DFT results

When rupture of the silicon–oxygen bond of the low-k organosilicate model compound Si(CH3)F2-OSiH3 by the HF2⁻ anion in an aqueous medium (3 further explicit waters, etchant at 1 mol/L, associative path) is calculated with PBE0-D3(BJ)/SMD//B3LYP-D4 (remark: this method missed its lab check), the Gibbs energy of the reactant complex relative to the separated reactants (25 °C) is 32.7 kJ/mol, the Gibbs energy of the first transition state relative to the separated reactants (Si-F forms, 25 °C) is 48.1 kJ/mol, the Gibbs energy of the first intermediate relative to the separated reactants (adduct, 25 °C) is 29.5 kJ/mol, the Gibbs energy of the second intermediate relative to the separated reactants (adduct, 25 °C) is 42.0 kJ/mol and the Gibbs energy of the product complex relative to the separated reactants (25 °C) is 16.7 kJ/mol.
When the band of the symmetric W-O stretch of O bonded to Mo and three W (one mode per cell) at the reacting site after the step MoO2Cl* → MoO2* + Cl* (earlier: MoO2Cl2 dissociates at its bond to Cl) on adsorbate-free W(110) (1.1 nm² cell) is calculated with DFT-PBEsol (remark: other bonds also changed, which the equation doesn't show; the product may have lower forms), the mean length of the stretching bonds is 2.140 Å.
When interfacial diffusion of Sn at the Rh(111)/α-quartz SiO2(0001) coincidence interface with O termination (matched at 13:4 surface cells, rotated by 13.9°, SiO2 strained by -1.5% and -1.5%) is calculated with DFT (r2SCAN) (remark: this method missed its lab check; an idealized interface), the energy of the substitutional Sn above the most stable state of Sn there is 0.00 eV and the energy of the pair of substitutional Sn and a vacancy on Rh sites above the most stable state of Sn there is 0.29 eV.
When the surface step CHCCHCHCHO* + O* → CHCCHCHCO* + OH* on the (111) face of platinum is calculated with r2SCAN+rVV10//rev-vdW-DF2 (remark: not checked against measurements), the reaction energy (each species adsorbed separately) is -0.64 eV.
When cleavage of iodine from surface-bound AlClI2, with AlClI and I both staying adsorbed, on Ni2Al3(10-11) terminated by aluminum is calculated with harmonic transition-state theory on optB88-vdW//rev-vdW-DF2 (remark: the same calculation in rev-vdW-DF2 missed its lab check on barriers), the log10 of the forward rate constant in s⁻¹ (200 °C) is 10.1, the log10 of the forward rate constant in s⁻¹ (300 °C) is 10.6, the log10 of the forward rate constant in s⁻¹ (400 °C) is 11.0, the log10 of the backward rate constant in s⁻¹ (300 °C, per site at unit coverages) is 9.7 and the log10 of the reaction probability per collision from the gas (300 °C) is 0.0.
When an O atom (bonded to C; accepting 2 H bonds from O) of intact adsorbed hexafluoroacetylacetone (enol) on hydroxyl-terminated monoclinic HfO2 (-111) (terminal OH: 2.3 nm⁻², bridging OH: 2.3 nm⁻², H2O: 2.3 nm⁻²) (coverage 0.76 per nm²) is calculated with r2SCAN+rVV10 (remark: at best metastable, as a reacted form is lower; a bond of the surface opens), the bond length O-C is 1.27 Å, the shortest hydrogen-bond length from H to its acceptor (accepted from O) is 1.64 Å and the height above the adsorbate-free surface's top heavy atom is 1.7 Å.
When a surface O atom (bonded to 2 Ga, and to Zn of the adsorbate; 0.1 Å below the adsorbate-free surface's top heavy atom) beside reacted ZnEt2 (split into C2H5Zn (on Ga and O) and C2H5 (on Ga)) on bare β-Ga2O3(010) (coverage 0.73 per nm²) is calculated with PBEsol ΔSCF on r2SCAN+rVV10 geometries (remark: its lab check passed, but had no case like this; the surface is metastable, as it has a lower form; other products may be lower), the core-level O 1s binding energy (from the vacuum level of the adsorbate-free surface, calibrated to one measured line) is 536.58 eV and the core-level O 1s binding-energy shift (relative to the substrate's own line) is 0.15 eV.
When the reaction Se-Se + H2O → Se-OH + H-Se of one molecule with one Se-Se bond in amorphous As2Se3 network (at one 2.31 Å bond picked as typical, with the attacked Se bonded to 1 Se and 1 As, and the leaving Se to 1 Se and 1 As at an angle of 103° to the bond) is calculated with r2SCAN+rVV10 (remark: a learned potential made the glass), the zero-point correction to the energy of the molecule beside the bond before it reacts (relative to the free gas and the empty glass) is 0.07 eV and the zero-point correction to the reaction energy (from the free gas and the empty glass) is -0.04 eV.
When an O vacancy in amorphous Ga-Zn oxide (Ga:Zn = 1:5) (mean over 3 sites with 2 Ga + 1 Zn around the O site) is calculated with hybrid DFT (HSE06) (remark: a learned potential made the glass; not checked against measurements), the lowest single-hop barrier (charge +2, the vacancy moves) is 0.84 eV.
When a surface O atom (bonded to Si, and to Ti of the adsorbate; level with the adsorbate-free surface's top heavy atom) beside the adsorbed product of the step O-H* + Ti(NMe2)4 → O-Ti(NMe2)3* + HNMe2 on (0001) surface of 4H-SiC with every top-layer Si atom terminated by a single OH (coverage 1.02 per nm²) is calculated with r2SCAN+rVV10 (remark: an idealized termination; the product may have lower forms), the bond length O-Si is 1.62 Å and the bond length O-Ti (to the adsorbate) is 1.87 Å.
When the gas-phase ligand exchange NbI5 + Al(CH3)2Cl → NbClI4 + Al(CH3)2I is calculated with collision-limit rate theory on ωB97M-V//ωB97X-D3(BJ) (remark: not checked against measurements; no saddle was found, and the real rate may be far lower; one step's saddle wasn't found in DFT), the log10 of an upper bound on the reaction probability per collision (100 °C, high-pressure limit) is -0.2, the log10 of an upper bound on the reaction probability per collision (200 °C, high-pressure limit) is -0.2, the log10 of an upper bound on the reaction probability per collision (300 °C, high-pressure limit) is -0.2 and the log10 of an upper bound on the reaction probability per collision (400 °C, high-pressure limit) is -0.1.
When the complex formed by phosphorus at the silicon position and phosphorus at the silicon position in sinoite (N2OSi2) (charge 0) is calculated with DFT (r2SCAN) (remark: such values missed their lab check), the initial-state N 1s binding-energy shift from the perfect crystal (one atom 2.8 Å from the defect's centre) is 0.72 eV, the initial-state Si 2p binding-energy shift from the perfect crystal (mean over 2 atoms 3.1 Å from the defect's centre) is -0.02 eV, the initial-state O 1s binding-energy shift from the perfect crystal (one atom 3.3 Å from the defect's centre) is 0.61 eV, the initial-state Si 2p binding-energy shift from the perfect crystal (one atom 3.5 Å from the defect's centre) is 0.04 eV, the initial-state Si 2p binding-energy shift from the perfect crystal (one atom 3.6 Å from the defect's centre) is -0.04 eV and the initial-state N 1s binding-energy shift from the perfect crystal (one atom 3.7 Å from the defect's centre) is 0.07 eV.
We ran PBEsol on HSE06 geometries on the complex formed by nitrogen at the oxygen position and nitrogen at the oxygen position in bixbyite O3Y2 (charge +1, spin 1/2, about C2 symmetry, nucleus: O with 4 Y at 2.23 to 2.35 Å, 3.52 Å from the atom with the most spin, mean of 2 alike) and found that its isotropic ¹⁷O hyperfine coupling a is -0.30 MHz, its axial ¹⁷O hyperfine coupling b (A∥ = a + 2b) is -0.28 MHz, its quadrupole coupling eQVzz/h of ¹⁷O is 0.76 MHz and its net spin on the atom (in its Voronoi cell) is 0.002 electrons.
We ran hybrid DFT (HSE06) on extra O atom at an interstitial site near the amorphous HfO2/amorphous Al2O3 interface (3.2 Å into the amorphous HfO2 from interface 2, bonded to 1 Al + 1 Hf + 1 O at charge +2, bonded to 1 Al + 2 Hf at charge -2) (remark: one site in one model; a metastable level; this method missed its lab check) and found that its transition level above valence band of amorphous HfO2 (0/-1) is 2.37 eV, its transition level below conduction band of amorphous HfO2 (0/-1) is 3.18 eV, its transition level above valence band of amorphous Al2O3 (0/-1) is 2.12 eV and its transition level below conduction band of amorphous Al2O3 (0/-1) is 3.32 eV.
We ran HSE06 on r2SCAN geometries on an In atom (bonded to 6 O; 3.56 Å from the defect) at an O vacancy holding two H (charge +2; as one H on metal and a hydroxyl; the missing O was bonded to 3 In; nearest metals In at 2.0 Å, In at 2.1 Å, In at 2.3 Å, Zn at 3.4 Å and In at 3.6 Å) in a-InZnO (In:Zn = 5:1) (remark: such values missed their lab check, which had only other elements; a learned potential made the glass) and found that its quadrupole coupling C_Q of ¹¹⁵In is -296 MHz.
We ran r2SCAN ΔSCF on an In atom (neighbours O at 2.08, 2.13, 2.21, 2.30 and 2.30 Å; H at 2.09 Å; nearest metal Zn at 3.16 Å; 2.07 Å from the defect) at an O vacancy holding two H (charge 0; as two H on metals; the missing O was bonded to 4 In; nearest metals In at 2.1 Å, In at 2.2 Å, In at 2.5 Å, In at 2.5 Å and Ga at 3.6 Å) in amorphous In-Ga-Zn oxide (In:Ga:Zn = 3:1:2) (remark: not checked against measurements; a learned potential made the glass) and found that its core-level In 3d binding-energy shift (relative to its element's mean in the defect-free film) is 0.42 eV.